DFT results

crystal & case & theory & remark & initial-state Ga 1s core-level shift (CLS) from the mean Ga binding energy in the defect-free film [eV] & initial-state gallium 1s core-electron binding energy minus that of the same atom without the defect [eV] \\
\hline
amorphous In-Ga oxide (In:Ga = 3:1) & Ga atom (bonded to 4 O; to 5 O without the defect; 3.54 Å from the defect) at interstitial H (charge +1; as a hydroxyl; nearest metals Ga at 2.4 Å, In at 2.6 Å, In at 2.7 Å, In at 2.8 Å and In at 3.1 Å) & r2SCAN & not checked against measurements; a learned potential made the glass; without the cell's charged background, about 0.2 eV higher per unit of positive charge; with the core hole its sign may differ & 0.32 & 0.17 \\